Calculated properties

| crystal | system | functional | remark | O 1s chemical shift relative to the same atom in the absence of the defect [eV] | initial-state contribution to the O 1s core-level shift relative to the same atom without the defect [eV] | contribution of final-state screening to the oxygen 1s XPS shift compared with the same atom without the defect [eV] |
|---|---|---|---|---|---|---|
| amorphous HfO2 on amorphous Al2O3 | O atom (bonded to 3 Al at 1.77 to 1.92 Å; 4.6 Å from the defect's centre; 2.5 Å into the amorphous Al2O3 from the interface) at an O vacancy (charge +2; 0.1 Å into the amorphous Al2O3 from the interface) in a stack | PBEsol ΔSCF on HSE06 geometries | atoms' shifts narrowly missed their lab check; one small model of the interface; includes a wider rearrangement of the stack; atoms move off their sites; a lower structure may be missing | 1.11 | 1.16 | -0.05 |